DFT results

r2SCAN run on ordered Au2As2.5P0.5 (Cm, no. 8) (remark: doubtful: the gap is so narrow that the bands may be crossed or inverted) finished: calculated bandgap = 0.1 eV
r2SCAN run on (0001)-oriented hexagonal close-packed titanium surface, 9.3 Å slab finished: calculated bandgap = 0.0 eV; vs experiment: bulk Ti (P63/mmc): band gap = 0 eV (a metal, no gap)
LDA run on (1 1 0)-oriented Heusler MnNi2Ge surface, 8.2 Å slab finished: calculated bandgap = 0.0 eV
r2SCAN+D4 run on In3Ga2P2As3 (R3m, no. 160) finished: calculated bandgap = 0.3 eV
HSE06@PBE run on (1 0 0)-oriented ordered Ga0.5Al0.5N surface (Pmn21, no. 31), 9.5 Å slab finished: calculated bandgap = 3.6 eV
HSE06 run on TiSiC2 (P3m1) finished: calculated bandgap = 1.7 eV
PBEsol run on MoFeP (Pnma), (100) surface, 5.9 Å film (remark: doubtful) finished: calculated bandgap = 0.0 eV
PBE0 run on zirconium nickel platinum germanide (Zr2NiPtGe2) (P-4m2, no. 115) finished: calculated bandgap = 1.4 eV